Within one-shot HSE06 on r²SCAN+rVV10 orbitals and geometries, a substrate-free ZrO2 film 5 cation layers thick, cut parallel to the (101) plane of the monoclinic P21/c crystal (bare surfaces) (remark: this method missed its lab check; the k-mesh can miss a band edge) is found to have an average bulk-referenced IP of the two surfaces of 7.20 eV.

Within HSE06 on r²SCAN+rVV10 geometries, a Pca2_1 HfO2 (010) slab in vacuum (4 cation layers) (polar axis ∥ c, adsorbate-free) (remark: not checked against measurements; it may have no barrier to the lower form; only metastable; the k-mesh can miss a band edge) is found to have an ionisation energy I (mean of top and bottom faces) of 8.16 eV, a mean of the top- and bottom-surface EAs of 2.78 eV and a calculated bandgap (counting any surface states) of 5.39 eV.

a free-standing (110) film of 8 cation layers cut from polar orthorhombic (Pca21) Hf0.5Zr0.5O2 (polar axis c, Hf and Zr in alternate planes, with 1 × (3 O replaced by 2 N) on each face per 37 Å² cell) was studied in one-shot HSE06 on r²SCAN+rVV10 orbitals and geometries (remark: not checked against measurements; the k-mesh can miss a band edge), where its ionisation potential referenced to the higher of the two faces' vacuum levels equals 5.94 eV, its ionization potential (IP) at the face with the lower vacuum level equals 5.59 eV, its electron affinity (EA) at the higher-vacuum-level face equals 1.50 eV, its EA (lower-vacuum-level face) equals 1.16 eV and its calculated bandgap (counting any surface states) equals 4.43 eV.